We ran r²SCAN on Y2CoNi4Si3 [P-4m2] (at 6 GPa) and found that its volume per atom is 14.2 Å³/atom.

When tetragonal Cs5AuO2Te [P4/mmm] is calculated with PBEsol, the median optical transition energy is 5.441 eV.

When monoclinic CrV3P4 [Pm] is calculated with PBEsol, the DOS near E_F (about ±0.2 eV) is 0.563 states/eV per atom.

We ran HSE06 on Sr3NiBi2O9 [P-3m1] and found that its volume per atom is 13.6 Å³/atom.